formula; space group; functional; remark; formation enthalpy [eV per atom]
Al2PdFe; No. 123; mBEEF; -; -0.8
VYOSe2; No. 12; DFT (PBEsol); -; -1.9
Ir2FeCr5N2; No. 139; PET-OMat-S (machine-learned potential); -; -0.3
Lu2MgO4; No. 227; DFT (PBEsol); -; -3.2
Au2SiTe3; No. 36; MACE-MPA-0+D3(BJ) (machine-learned potential); -; 0.1
CuAuPd2; No. 123; rev-vdW-DF2; doubtful: it includes the strain energy of another functional's geometry; -0.1
Ge2SSe3; No. 6; DFT-LDA; doubtful: it includes the strain energy of another functional's geometry; -0.2
AlAgZr2; No. 123; DFT (PBEsol); -; -0.3
KCsTeBr4I2; No. 119; DFT (PBEsol); -; -1.1
Cu3Mg2Sb; No. 164; optPBE-vdW; -; 0.0
AlGa4BN2As4; No. 8; HSE06 hybrid DFT; -; -0.1
CaSr3S4; No. 221; RPA@r2SCAN; -; -2.5